First-principles data

* AgSnBi [I4mm, No. 107]: r²SCAN density of states N(E) averaged over approximately EF ± 0.2 eV 0.408 states/eV per atom, average electron speed at the Fermi level 9.035 10⁵ m/s
* Ta5W4Cu [P4/mmm, No. 123], (1 0 1) surface plane, 12.6 Å film: r2SCAN+SOC density of states N(E) averaged over approximately EF ± 0.2 eV 0.798 states/eV per atom
* AuSnBi [P3m1, No. 156], (11-20) surface plane, 8.4 Å film: r²SCAN density of states N(E) averaged over approximately EF ± 0.2 eV 0.563 states/eV per atom
* Mg3Y3Ir2Au [P-62m, No. 189], (10-10) surface plane, 12.7 Å film: HSE density of states N(E) averaged over approximately EF ± 0.2 eV 0.502 states/eV per atom
* WOF3 [Cmcm, No. 63], 2D sheet, 2 layers: r2SCAN+SOC density of states N(E) averaged over approximately EF ± 0.2 eV 0.604 states/eV per atom
* Ti2RhN [R-3m], (11-20) surface, 4.4 Å film: r²SCAN density of states N(E) averaged over approximately EF ± 0.2 eV 0.958 states/eV per atom
* Ta3In2Se6 [R32, No. 155], (10-11) surface plane, 5.0 Å film: HSE density of states N(E) averaged over approximately EF ± 0.2 eV 0.105 states/eV per atom
* La6In2N, (111)-oriented film, about 12 Å thick (on the ordered crystal's own axes), with Tl for the outermost In: vdW-DF density of states N(E) averaged over approximately EF ± 0.2 eV 1.229 states/eV per atom
* RuPtNi2Al2 [P4mm, No. 99], (1 1 0) surface plane, 3.9 Å film: GGA-PBEsol density of states N(E) averaged over approximately EF ± 0.2 eV 0.805 states/eV per atom
* Ti5WMn4 [P4/mmm, No. 123]: HSEsol density of states N(E) averaged over approximately EF ± 0.2 eV 0.857 states/eV per atom
* ZrTiN [Pmmn, No. 59]: rMS-RPBEl density of states N(E) averaged over approximately EF ± 0.2 eV 0.719 states/eV per atom
* VSiSb [P4/nmm, No. 129], (1 0 0) surface plane, 5.3 Å film: HSE12s (remark: doubtful) density of states N(E) averaged over approximately EF ± 0.2 eV 0.335 states/eV per atom